Simulation summary

We ran r2SCAN+U on PbCd₂NpO₆ in No. 146 and found that its number of electrons in occupied 6s states per Pb atom is 1.8, its normalized first moment of the occupied Pb 6s projected density of states about the VBM is -5.44 eV, its number of electrons in occupied 6p states per Pb atom is 0.9, its normalized first moment of the occupied Pb 6p projected density of states about the VBM is -3.45 eV, its number of electrons in occupied 4d states per Cd atom is 9.9 and its normalized first moment of the occupied Cd 4d projected density of states about the VBM is -7.09 eV.

When CuZnGe₂O₆ in No. 15 is calculated with r²SCAN, the V/N is 11 A^3/atom.

When KNi₂O₄ in No. 2 is calculated with r2SCAN+U shifted to the HSE06 gap, the calculated absorption edge offset above E_g is 0.23 eV, the energy at which direct absorption first reaches 10 per micrometre is 3.37 eV, the linear absorption coefficient (direct transitions, 589 nm) is 0.00 per μm and the ideal solar cell efficiency η (thickness L = 0.5 μm, direct absorption) is 13.2 %.

When Nb₂Pd₉Au in No. 123 is calculated with r²SCAN, the number of electrons in occupied 4d states per Nb atom is 3.9, the Nb 4d-band center vs. E_F (occupied states) is -3.52 eV, the number of electrons in occupied 4d states per Pd atom is 9.2, the Pd 4d-band center vs. E_F (occupied states) is -3.35 eV, the number of electrons in occupied 5d states per Au atom is 9.7 and the Au 5d-band center vs. E_F (occupied states) is -4.00 eV.